Q: What does HSE06 hybrid DFT give for NaScSe2 (space group P3m1) (on the lattice of CuScSe2)?
A: The calculated smallest direct gap is 3.172 eV and the hole conductivity effective mass (directional harmonic mean) is 0.805 m0.

Q: What does PBEsol+DMFT give for rhombohedral Cu4 Ni1 Pt2 (space group R3m, rhombohedral)?
A: The calculated band-gap energy is 0.00 eV.